First-principles data

Hg6BeS2Se5 (space group R3m) / GGA-PBEsol / bulk elastic modulus: 55 GPa
orthorhombic La2BiSb2 (space group Immm, no. 71) / MACE-MPA-0 (machine-learned potential) / bulk elastic modulus: 47 GPa
orthorhombic MnAlPb (space group Pnma, no. 62) / GGA-PBEsol / bulk elastic modulus: 64 GPa
orthorhombic Cu2ZnTiS2Se2 (space group Fmm2, no. 42) / GGA-PBEsol / bulk elastic modulus: 80 GPa
tetragonal Sc3Pd2Ru (space group P4/mmm, no. 123) / MACE-MPA-0 (machine-learned potential) / bulk elastic modulus: 114 GPa
SrCaNI (space group P63mc) / GGA-PBEsol / bulk elastic modulus: 51 GPa
triclinic Al3Ga5Si4O20 (space group P1, no. 1) / GGA-PBEsol (remark: doubtful: the cell isn't fully relaxed) / bulk elastic modulus: 139 GPa
trigonal Hf2CN4 (space group P-3m1, no. 164) / GGA-PBEsol / bulk elastic modulus: 181 GPa